Computed values

Task: estimate the GGA-PBEsol result for ordered SnSe0.5Te1.5 in Pm.
Answer: ΔH_f -0.2 eV atom⁻¹

Task: estimate the r²SCAN result for MgZnAsCl in P3m1.
Answer: ΔH_f -0.7 eV atom⁻¹

Q: What does MACE-MPA-0 (machine-learned potential) give for FeCo2NiB4 in Pm?
A: The ΔH_f is -0.3 eV atom⁻¹.

Q: What does PBE+D3(BJ) give for β-CuI in P63mc?
A: The ΔH_f is -0.3 eV atom⁻¹.
In the lab, CuI (F-43m) shows a formation enthalpy of -68.2 kJ/mol (298 K).

Q: What does PBE+D3(BJ) give for Sn2W2S7Se in Pm?
A: The ΔH_f is -0.4 eV atom⁻¹.

Q: What does PBE+U give for Gd2Mn12Co5 in R-3m?
A: The ΔH_f is 0.0 eV atom⁻¹.

Q: What does LDA give for ZnPbSSe in P3m1 (remark: doubtful: it includes the strain energy of another functional's geometry)?
A: The ΔH_f is -0.5 eV atom⁻¹.

Task: estimate the PBE+U result for K2FeNb5O15 in Cmmm.
Answer: ΔH_f -2.8 eV atom⁻¹

Q: What does PBE+U give for CsK2MnF7 in P4/mbm?
A: The ΔH_f is -2.9 eV atom⁻¹.

Task: estimate the LDA result for InCuS in Pma2 (remark: doubtful: it includes the strain energy of another functional's geometry).
Answer: ΔH_f -0.1 eV atom⁻¹

Task: estimate the RPBE result for ordered Ta0.5Nb0.5 in P4/nmm (ordering with P4/nmm symmetry, 25% of pairs unlike) (remark: doubtful: it includes the strain energy of another functional's geometry).
Answer: ΔH_f 0.0 eV atom⁻¹

Task: estimate the GGA-PBE result for Pb2RuTaO6 in Pmm2 (remark: doubtful: it includes the strain energy of another functional's geometry).
Answer: ΔH_f -1.6 eV atom⁻¹

Q: What does PW91 give for TaSiC2 in P3m1 (remark: doubtful: it includes the strain energy of another functional's geometry)?
A: The ΔH_f is 0.0 eV atom⁻¹.

Task: estimate the GGA-PBE result for Cr3Fe3Ga2C2 in P-4m2.
Answer: ΔH_f -0.1 eV atom⁻¹

Q: What does MACE-MPA-0 (machine-learned potential) give for TaAs in F-43m?
A: The ΔH_f is 0.5 eV atom⁻¹.

Task: estimate the GGA-PBE result for NbTiGe2Si2 in F222.
Answer: ΔH_f -0.5 eV atom⁻¹

Task: estimate the PBE+U result for KNaMnF4 in P4/mmm.
Answer: ΔH_f -2.9 eV atom⁻¹

Q: What does PET-MAD-S 1.6+D3(BJ) (machine-learned potential) give for BiSbSe2Te in P2/m?
A: The ΔH_f is -0.3 eV atom⁻¹.

Task: estimate the PBE+D3(BJ) result for InTe in R3m.
Answer: ΔH_f -0.3 eV atom⁻¹
In experiments on InTe (I4/mcm), the formation enthalpy is -17.2 kcal/mol (298 K).

Task: estimate the PET-OMat-S+D3(BJ) (machine-learned potential) result for SbTaBr8 in P2/m.
Answer: ΔH_f -1.0 eV atom⁻¹

Task: estimate the SevenNet-0 (machine-learned potential) result for TiMoN2 in Pmm2.
Answer: ΔH_f -1.0 eV atom⁻¹

Q: What does GGA-PBE give for NbWO5 in I4mm?
A: The ΔH_f is -2.3 eV atom⁻¹.

Q: What does GGA-PBE give for ordered Zr0.5Ti0.5N in P3m1?
A: The ΔH_f is -1.7 eV atom⁻¹.

Task: estimate the RPBE result for Cs4AgInH8 in Cmmm (remark: doubtful: it includes the strain energy of another functional's geometry).
Answer: ΔH_f 0.1 eV atom⁻¹

Q: What does r²SCAN give for HfZr4WN6 in Pm (remark: doubtful: it includes the strain energy of another functional's geometry)?
A: The ΔH_f is -1.6 eV atom⁻¹.

Task: estimate the RPBE result for Hf6CN3 in Pm (remark: doubtful: it includes the strain energy of another functional's geometry).
Answer: ΔH_f -1.2 eV atom⁻¹

Q: What does r2SCAN+rVV10 give for TaTe2 in P63/mmc (remark: doubtful: it includes the strain energy of another functional's geometry)?
A: The ΔH_f is -0.4 eV atom⁻¹.

Task: estimate the PBE+U result for Ca3CoNiO6 in R-3c.
Answer: ΔH_f -2.4 eV atom⁻¹

Q: What does MACE-MPA-0 (machine-learned potential) give for Th2PtAu3 in P-6m2?
A: The ΔH_f is -0.8 eV atom⁻¹.

Q: What does r²SCAN give for Nb3VO8 in C222 (remark: doubtful: it includes the strain energy of another functional's geometry)?
A: The ΔH_f is -2.8 eV atom⁻¹.

Task: estimate the GGA-PBEsol result for ZrNbC2 in R-3m.
Answer: ΔH_f -0.8 eV atom⁻¹

Task: estimate the GGA-PBE result for Co4Ti4Sn7 in I4/mmm.
Answer: ΔH_f -0.2 eV atom⁻¹